At the DFT-r2SCAN level, LiRuZn$_2$ in Fm$\bar{3}$m shows a DOS near E$_F$ (about ±0.2 eV) of 0.415 states/eV per atom and a Fermi velocity averaged over the Fermi surface of 5.611 10⁵ m/s. At the DFT-PBE level, LaMg$_2$Al$_3$ in P6/mmm (using the LaPd$_2$Al$_3$ cell parameters) shows a DOS near E$_F$ (about ±0.2 eV) of 0.417 states/eV per atom.